First-principles data

According to DFT-LDA, A15 V3Ge (Pm-3n) (-4.5% biaxial strain in the (001) plane) has a near-Fermi-level density of states (DOS, window half-width ≈ 0.2 eV) of 0.921 states/eV per atom, an energy relative to the unstrained structure of 51.47 meV per atom and a direction-averaged in-plane stress σip (positive for tension) of -18.13 GPa.
According to LAK, NbSi₂C₃ (I-4m2) (-3% strain along the [001] axis, no transverse cell relaxation) has a near-Fermi-level density of states (DOS, window half-width ≈ 0.2 eV) of 0.414 states/eV per atom.
According to DFT-LDA, Sr2ZrRuO6 (I4/m) (+4.5% biaxial strain in the (001) plane) has a near-Fermi-level density of states (DOS, window half-width ≈ 0.2 eV) of 0.340 states/eV per atom, a spin polarization near the Fermi level of -55.72 % and a highest spin moment of any atom of 1.297 μB.
At the optB88-vdW level, Pt₆GeSi₂ (P-62m) shows a near-Fermi-level density of states (DOS, window half-width ≈ 0.2 eV) of 0.203 states/eV per atom.
According to r2SCAN meta-GGA, bcc potassium has a near-Fermi-level density of states (DOS, window half-width ≈ 0.2 eV) of 0.693 states/eV per atom and a Fermi-surface average of vF of 9.135 10⁵ m/s.
At the AM05 level, the hafnium tungsten titanium silicide HfWTi₂Si₄ (Pm) (+1.6% strain along the [100] axis, no transverse cell relaxation) shows a near-Fermi-level density of states (DOS, window half-width ≈ 0.2 eV) of 0.559 states/eV per atom.
According to PBEsol+D3(BJ), MgAg₂Cd intermetallic (Fm-3m) has a near-Fermi-level density of states (DOS, window half-width ≈ 0.2 eV) of 0.252 states/eV per atom and a Fermi-surface average of vF of 13.96 10⁵ m/s.
According to PW91, the silver antimonide Ag₃Sb (Pm-3m) has a near-Fermi-level density of states (DOS, window half-width ≈ 0.2 eV) of 0.288 states/eV per atom.